{"compound": "stepped Si(001)-2x1:H surface, SB steps, no rebonding at the edge", "system": "reaction SiCl4(g) + H* → SiCl3* + HCl(g) (exchange with a surface group; the two bonds swap partners) at a surface Si atom at a step's edge, 4.73 nm² supercell", "method": "transition-state theory on ωB97M-V//r²SCAN+rVV10", "remark": "not checked against measurements", "log10 of the rate constant in s⁻¹ from the adsorbed state at 800 °C": -0.2, "log10 of the rate constant in s⁻¹ from the adsorbed state at 1000 °C": 1.8}
{"compound": "clean Si(001)-(2×1)", "system": "reaction Si3H8(g) → SiH(SiH3)2* + H* (dissociative adsorption) at neighbouring atoms of two dimers in one row (bare Ge and bare Ge), 2.36 nm² supercell", "method": "transition-state theory on HSE06-D3(BJ)//r²SCAN+rVV10", "remark": "r2SCAN+rVV10 missed its lab check on barriers; a state with two lone dangling bonds may have a lower, spin-polarized form", "log10 of the rate constant in s⁻¹ from the adsorbed state at 800 °C": 9.7, "log10 of the rate constant in s⁻¹ from the adsorbed state at 1000 °C": 10.1}
{"compound": "methyl-capped low-cristobalite SiO2(101) with 2.4 trimethylsiloxyl groups and 2.4 OH per nm²", "system": "etch step (*O)Si(CH3)3 + HF(g) + HF(g) → *OH + HF(g) + SiF(CH3)3(g) (HF breaking the last Si-O back bond, with a second HF as the proton's relay), 1.63 nm² supercell", "method": "transition-state theory on HSE06-D3(BJ)//r²SCAN+rVV10", "remark": "r2SCAN+rVV10 missed its lab check on barriers; a higher saddle may lie on the way", "log10 of the rate constant (s⁻¹) from the adsorbed state at 25 °C": -14.0, "log10 of the rate constant (s⁻¹) from the adsorbed state at 250 °C": -2.8, "log10 of the rate constant (s⁻¹) from the adsorbed state at 600 °C": 3.2}
{"compound": "H-passivated Ge(100)-(2×1), each dimer atom bonded to one H", "system": "reaction Ge-H* + Hf(NEtMe)4 → Ge-Hf(NEtMe)3* + HNEtMe (ligand exchange on a hydrogen-ended surface), 1.28 nm² supercell", "method": "transition-state theory on rev-vdW-DF2//r²SCAN+rVV10", "remark": "not checked against measurements; a lower path may exist", "log10 of the rate constant in s⁻¹ from the adsorbed state at 100 °C": 9.2, "log10 of the rate constant in s⁻¹ from the adsorbed state at 200 °C": 9.9, "log10 of the rate constant in s⁻¹ from the adsorbed state at 300 °C": 10.3, "log10 of the rate constant in s⁻¹ from the adsorbed state at 400 °C": 10.6}